Crystal, Space group, System, Theory, Remark, Result
O9Sr3Ta2Zr, P-3m1, -, MACE-MPA-0 (machine-learned potential), -, volume 13.8 Å³ per atom
MgNiPt2, P4/mmm, (001)-layered antiferromagnetic order, HSEsol, -, density of states within about 0.4 eV of the Fermi level 0.331 states/eV per atom; largest spin moment on one atom 1.240 μB
MnPd2Ta, I4/mmm, -, DFT-PBEsol, not the ground state, formation energy -0.29 eV per atom
PdHgIn4, P4/mmm, -, DFT (LDA), -, bulk modulus 71 GPa